| formula | system | method | remark | electronic energy of reaction [eV] | ΔrG at 200 °C, pi = 1 bar for every gas [eV] | ΔrG at 300 °C, pi = 1 bar for every gas [eV] | ΔrG at 400 °C, pi = 1 bar for every gas [eV] |
|---|---|---|---|---|---|---|---|
| reaction MoO2(acac)2(g) + 3 BH3(g) → Mo(s) + 2 CH2CCHCCH(g) + 3 BH2OH(g) + 3 H2O(g) | acac: acetylacetonate | optB88-vdW//rev-vdW-DF2 | this method missed its lab check, putting depositions too far uphill | 4.49 | 0.93 | 0.20 | -0.52 |